We ran DFT (PBEsol) on IrCuAl4 (C2/m) and found that its bulk modulus K is 143 GPa.

We ran PET-OMAD-S (machine-learned potential) on BaCdIn3 (I4mm) and found that its bulk modulus K is 39 GPa.